DFT results

r2SCAN meta-GGA gives Al-doped polar orthorhombic HfO₂ (Pca2₁) with Al on 6.25% of cation sites and charge-compensating vacancies on 1.56% of O sites (coherently strained (001) film, 0% biaxial, disorder represented by one Hf₃₀Al₂O₆₃ quasirandom cell, single ferroelectric domain, 1-axis long, 3-axis parallel to the fluorite-referenced polarization) (remark: not checked against measurements) a d33,f (clamped film, out-of-plane) of -3.02 pm/V.

DFT (PBEsol) gives polar orthorhombic (Pca21) HfO2 with Sc on 6.25% of the cation sites and compensating vacancies on 1.56% of the O sites ((001) film at +2% biaxial strain, one quasi-random Hf30Sc2O63 cell, single domain, axis 1 the long one and 3 along the polarization as counted from fluorite) (remark: not checked against measurements) a d33,f (clamped film, out-of-plane) of -5.26 pm/V.

r2SCAN meta-GGA gives wurtzite AlN with Sc on 8.33% of the cation sites ((0001) film at +3% biaxial strain, one quasi-random Al44Sc4N48 cell, single domain) (remark: not checked against measurements) a d33,f (clamped film, out-of-plane) of 9.79 pm/V.

DFT-LDA gives (Mg, Ti)-codoped w-GaN with Mg on 16.7% and Ti on 16.7% of cation sites ((0001) film, -2% biaxial strain, one Ga₃₂Mg₈Ti₈N₄₈ SQS, single-domain) (remark: the same calculation in r2SCAN+rVV10 missed its lab check) a d33,f (clamped film, out-of-plane) of 2.37 pm/V.

r2SCAN meta-GGA gives wurtzite-structure ZnO ((0001) film with ε_xx = ε_yy = +2% in the film plane, single domain) (remark: not checked against measurements; may be wrong, to judge by measurements) a d33,f (clamped film, out-of-plane) of 8.68 pm/V.

DFT-LDA predicts that Sc-substituted wurtzite GaN (25% cation-site substitution) ((0001) film, -3% biaxial strain, one Ga₃₆Sc₁₂N₄₈ SQS, single-domain) (remark: the same calculation in r2SCAN+rVV10 missed its lab check) has a d33,f (clamped film, out-of-plane) of 2.17 pm/V.

DFT-LDA gives polar orthorhombic (Pca21) Hf0.5Zr0.5O2 with Be on 3.12% of the cation sites and compensating vacancies on 1.56% of the O sites ((111) film at 0% biaxial strain, one quasi-random Zr16Hf15BeO63 cell, single domain, axis 1 the long one and 3 along the polarization as counted from fluorite) (remark: not checked against measurements) a d33,f (clamped film, out-of-plane) of -1.28 pm/V.

r2SCAN meta-GGA predicts that Al-doped polar orthorhombic ZrO₂ (Pca2₁) with Al on 6.25% of cation sites and charge-compensating vacancies on 1.56% of O sites (coherently strained (111) film, 0% biaxial, disorder represented by one Zr₃₀Al₂O₆₃ quasirandom cell, single ferroelectric domain, 1-axis long, 3-axis parallel to the fluorite-referenced polarization) (remark: not checked against measurements; functionals disagree widely) has a d33,f (clamped film, out-of-plane) of -2.99 pm/V.

r2SCAN meta-GGA gives the polar Pca2₁ phase of ZrO₂ with 6.25 cat.% Ce (coherently strained (001) film, -2% biaxial, disorder represented by one Zr₃₀Ce₂O₆₄ quasirandom cell, single ferroelectric domain, 1-axis long, 3-axis parallel to the fluorite-referenced polarization) (remark: not checked against measurements) a d33,f (clamped film, out-of-plane) of -2.15 pm/V.

DFT (PBEsol) gives the polar Pca2₁ phase of HfO₂ with 6.25 cat.% Si (coherently strained (111) film, -2% biaxial, disorder represented by one Hf₃₀Si₂O₆₄ quasirandom cell, single ferroelectric domain, 1-axis long, 3-axis parallel to the fluorite-referenced polarization) (remark: not checked against measurements) a d33,f (clamped film, out-of-plane) of -9.30 pm/V.

r2SCAN+rVV10 predicts that B-substituted wurtzite Al₀.₇₅Sc₀.₂₅N (8.33% cation-site substitution) ((0001) film, +3% biaxial strain, one Al₃₂Sc₁₂B₄N₄₈ SQS, single-domain) (remark: this method missed its lab check) has a d33,f (clamped film, out-of-plane) of 17.90 pm/V.

r2SCAN meta-GGA gives Zr-substituted wurtzite AlN (cation-site fraction 6.25%) with compensating cation vacancies (cation-site fraction 2.08%) ((0001) film, -2% biaxial strain, one Al₄₄Zr₃N₄₈ SQS, single-domain) (remark: the same calculation in r2SCAN+rVV10 missed its lab check) a d33,f (clamped film, out-of-plane) of 5.68 pm/V.